Simulation summary

Compound; Symmetry; System; Theory; Remark; Result
Ca2SnO4(100); Pbam; 11.5 Å film; SG4; -; conduction band minimum below the vacuum level 3.50 eV
Sr2InSn; Fm-3m; -; DFT (PBEsol); -; "elastic tensor component C44 30.11 GPa; VRH Poisson's ratio 0.290"
CsNa2F3; Immm; (010) surface, 4.6 Å film; WC; -; ionization potential 6.34 eV
6H-Ba4Ta2O9; P63/m; bromine replacing oxygen (4-fold site), 1 in 18; HSE06 hybrid DFT; -; "theoretical widest DOS gap near the Fermi level EF 3.465 eV; theoretical occupied-unoccupied gap 1.769 eV; net spin magnetisation per cell 1 Bohr magnetons"
ScRuIn(10-10); P-62m; 17.5 Å film; MS1; doubtful: it includes the strain energy of another functional's geometry; surface energy per unit area 1.52 J/m2
Ag2SbAlS4; P1; neutral sulfur vacancy (site 4 of 4), 32-atom cell, from the pure elements; HSE06 hybrid DFT; doubtful: it includes the strain energy of another functional's geometry; formation energy E_f 1.24 eV
SrHgSn; P63mc; -; r2SCAN meta-GGA; -; formation energy from the elements -0.65 eV per atom
InGa3Al3Sb7; P1; neutral antimony vacancy (site 4 of 7), 28-atom cell; r2SCAN+D3(BJ)-ATM; -; theoretical occupied-unoccupied gap 0.000 eV
CrAs2(110); Cmc21; 8.8 Å film; PBEsol+DMFT; -; "maximum long-time d-shell magnetic moment in the paramagnetic phase 3.670 Bohr magnetons; highest instantaneous on-site magnetic moment of the d electrons 3.859 Bohr magnetons"
GaAl4P4As; Cm; (010) surface, 7.8 Å film; HSE06 hybrid DFT; -; "mean nearest-neighbor separation 2.340 angstrom; slab thickness between the outermost nuclei 6.460 angstrom; shortest interatomic contact 2.315 angstrom"
SrSiAs2(110); I-42d; 5.0 Å film; r2SCAN meta-GGA; -; ionization potential 4.55 eV
Mg2Zn3S4Se; Imm2; neutral sulfur vacancy (site 4 of 4), 30-atom cell; HSE06 hybrid DFT; -; "theoretical widest DOS gap near the Fermi level EF 2.793 eV; theoretical occupied-unoccupied gap 2.793 eV"
HfNiGe(100); Pnma; 6.4 Å film; r2SCAN meta-GGA; -; "mean nearest-neighbor separation 2.437 angstrom; slab thickness between the outermost nuclei 6.112 angstrom; shortest interatomic contact 2.311 angstrom"
MnFeIrAl; R3m; -; r2SCAN meta-GGA; -; "D(E) averaged from about 0.4 eV below to about 0.4 eV above EF 0.612 states/eV per atom; largest single-site spin moment (m_max) 3.662 Bohr magnetons"
MoB; C2/c; magnesium replacing molybdenum, 1 in 14; r2SCAN meta-GGA; -; "lattice parameter along the a axis 3.165 angstrom; lattice constant b 8.485 angstrom; c-axis length 3.075 angstrom; average bond length at the dopant site (7 nearest neighbors) 2.382 angstrom; atomic volume change ΔΩ/Ω0 0.243 %"
ordered InTe0.25S0.75; Pm; germanium replacing indium (site 3 of 4), 6.25% Ge; r2SCAN meta-GGA; -; "net spin magnetisation per cell 1 Bohr magnetons; largest single-site spin moment (m_max) 0.170 Bohr magnetons"